{"compound": "HfZr₂TiMo₂O₁₂", "space_group": "P1, No. 1", "method": "vdW-DF", "magnetic moment per atom [Bohr magnetons per atom]": 0.2}
{"compound": "MnAsS₄", "space_group": "C2/m, No. 12", "method": "HSE06", "magnetic moment per atom [Bohr magnetons per atom]": 0.4}